crystal	case	functional	remark	reaction energy referenced to the separated reactants [eV]
amorphous InGaZnO₄ with a surface OH concentration of 6.9 × 10¹⁴ cm⁻²	etch step HBr(g) → Br (held as an anion, near the surface but with no covalent bond to it) + H (on 1 O) (HBr splitting its H-Br bond, starting over Ga and O), 1.16 nm² cell	HSE06-D3(BJ)//r2SCAN+rVV10	not checked against measurements; one patch of a glass that a learned potential made; the surface is metastable, as it has a lower form	-1.36